Simulation summary

- GaBNP in P-6m2: PBE+D3(BJ) a 3.199 Å, unit-cell parameter c 6.719 Å
- Sn2SiGe3 in P3m1, neutral O interstitial, 24-atom cell, from the pure elements: DFT-PBE (remark: doubtful: it includes the strain energy of another functional's geometry) E_f -1.82 eV
- TiNbGe4 in F222: PET-MAD-S 1.6 (machine-learned potential) Hill-averaged shear modulus GH 91.46 GPa, Young's modulus (Voigt–Reuss–Hill average) 219.4 GPa
- GeSi3(11-20) surface in R3m, 9.7 Å film with H-terminated surfaces: HSE06@PBE CBM depth below vacuum 3.30 eV
- CrTaO4(010) surface in Cmmm, slab thickness = 6.6 Å: DFT-PBEsol total magnetic moment per atom 0.50 μB/atom
- MgZnO2(110) surface in P4/mmm, slab thickness = 12.7 Å: DFT (LDA) (remark: doubtful: it includes the strain energy of another functional's geometry) surface energy 1.07 J m⁻²
- MgHf2N3I in P4/mmm, neutral interstitial N, 28 atoms per supercell: r2SCAN+rVV10 density of states within about 0.4 eV of the Fermi energy 0.121 states/eV per atom
- fluorite-type PtAl2(111) surface in Fm-3m, slab thickness = 13.6 Å: PET-OMat-S (machine-learned potential) surface energy 1.06 J m⁻²